{"formula": "gas-phase reaction SiH4 + HF → SiH3F + H2", "xc": "PBE0-D3(BJ)", "molar enthalpy of reaction, Δ_rH_m, at 298 K [kJ/mol]": -100.1, "entropy of reaction, ΔS_rxn (T = 298 K, P = 1 bar) [J/(mol K)]": -9}
{"formula": "gas-phase reaction La(OMe)3 + NH3 → La(NH2)(OMe)2 + MeOH", "xc": "ωB97M-V//PBE0-D3(BJ)", "remark": "not checked against measurements", "molar enthalpy of reaction, Δ_rH_m, at 298 K [kJ/mol]": 85.6, "Gibbs free energy of reaction at 298 K and 1 bar [kJ/mol]": 82, "Gibbs free energy of reaction at 500 K and 1 bar [kJ/mol]": 77, "Gibbs free energy of reaction at 700 K and 1 bar [kJ/mol]": 72}
{"formula": "gas-phase reaction Mg(NEt2)2 + H2O → Mg(NEt2)(OH) + HNEt2", "xc": "r²SCAN-D4//PBE0-D3(BJ)", "remark": "not checked against measurements", "molar enthalpy of reaction, Δ_rH_m, at 298 K [kJ/mol]": -54.7}
{"formula": "the gas-phase reaction IrCp(CO)2 → Ir(CO)2 + Cp", "xc": "CCSD(T)//PBE0-D3(BJ)", "remark": "not checked against measurements; spin-orbit coupling is treated only roughly", "298 K enthalpy of reaction [kJ/mol]": 401.3}
{"formula": "gas-phase reaction Zn(C2H5)(acac) → Zn(acac) + C2H5", "case": "acac: acetylacetonate", "xc": "optB88-vdW//PBE0-D3(BJ)", "remark": "not checked against measurements", "298 K enthalpy of reaction [kJ/mol]": 270.0}
{"formula": "gas-phase reaction B(NEtMe)3 + NH3 → B(NH2)(NEtMe)2 + HNEtMe", "xc": "CCSD(T)//PBE0-D3(BJ)", "remark": "not checked against measurements", "molar enthalpy of reaction, Δ_rH_m, at 298 K [kJ/mol]": 2.3}
{"formula": "the gas-phase reaction Cu(iPr-amd) → Cu(CH3) + CH3CH(CH3)NC(CH3)NCHCH3", "case": "iPr-amd: N,N'-diisopropylacetamidinate", "xc": "r²SCAN+rVV10//PBE0-D3(BJ)", "remark": "not checked against measurements", "298 K enthalpy of reaction [kJ/mol]": 129.0}
{"formula": "gas-phase reaction Ta(NMe2)5 + NH3 → Ta(NH2)(NMe2)4 + HNMe2", "xc": "ωB97M(2)//PBE0-D3(BJ)", "remark": "not checked against measurements", "molar enthalpy of reaction, Δ_rH_m, at 298 K [kJ/mol]": -0.9}